First-principles data

At the r2SCAN meta-GGA level, monoclinic CsMgFeH$_7$ in C2 (remark: the crystal is unstable) shows a decomposition energy per H$_2$ released of -0.44 eV per molecule.

At the r2SCAN meta-GGA level, orthorhombic lithium alanate in Pbcn (remark: the crystal is unstable) shows a decomposition energy per H$_2$ released of 0.18 eV per molecule.

At the r2SCANh level, orthorhombic sodium tetrahydridogallate in Cmcm shows a decomposition energy per H$_2$ released of 0.13 eV per molecule and a mass loss as H$_2$ in the first decomposition step of 2.08 %.

At the r2SCAN meta-GGA level, cubic NaFeAlH$_6$ in F$\bar{4}$3m (remark: the crystal is unstable) shows a decomposition energy per H$_2$ released of -0.68 eV per molecule.

According to r2SCANh, LaSc(BH4)6 in R32 has a decomposition energy per H$_2$ released of 0.19 eV per molecule and a mass loss as H$_2$ in the first decomposition step of 2.49 %.

At the r2SCAN meta-GGA level, Na2LiRhH4 in Cmcm (remark: the crystal is unstable) shows a decomposition energy per H$_2$ released of 1.23 eV per molecule.